Calculated properties

InGaZnO4 (R3m) with Ti on 6.25% of the In sites (7.7×10²⁰ cm⁻³), crystal with Ga and Zn in separate layers, periodic array of neutral dopants, at the undoped r2SCAN lattice, no spin-orbit coupling by r2SCAN meta-GGA (remark: not checked against measurements) → mean energy of the third-lowest Ti d level in the conduction band (above the valence band edge) 4.92 eV, bottom of the third-lowest Ti d level in the conduction band (above the valence band edge) 4.83 eV, top of the third-lowest Ti d level in the conduction band (above the valence band edge) 5.04 eV, filling of the third-lowest Ti d level in the conduction band 0.0 %, share on Ti of the third-lowest Ti d level in the conduction band 44 %